Simulation summary

HSE06 gives LaLiCdAs2 [P3m1] (+1.5% biaxial strain in the (0001) plane, other dimensions held) a mean nearest-neighbour distance of 2.786 Å, a smallest first-neighbour distance of lithium of 2.731 Å and a largest Li–ligand distance in the first coordination shell of 3.141 Å.

HSE06 gives monoclinic hafnium oxide (shear strain of +1.5% between the [010] and [001] directions) a mean nearest-neighbour distance of 2.064 Å, a smallest first-neighbour distance of oxygen of 2.028 Å and a largest O–ligand distance in the first coordination shell of 2.249 Å.